Computed values

Compound	Space group	Case	Functional	Calculated smallest direct gap [eV]
N<sub>2</sub>Sc<sub>4</sub>Te<sub>3</sub>	Pnma, orthorhombic	-3% [100] uniaxial strain	GW (G₀W₀@PBE)	2.088
AlAsSSe<sub>3</sub>	P1, triclinic	-	PBEsol	0.972